| compound | space group | system | method | surface energy [J/m2] |
|---|---|---|---|---|
| GeLi$_{2}$OSe$_{2}$ | Cmc2$_{1}$, orthorhombic | (5 1 0) surface | r²SCAN | 0.13 |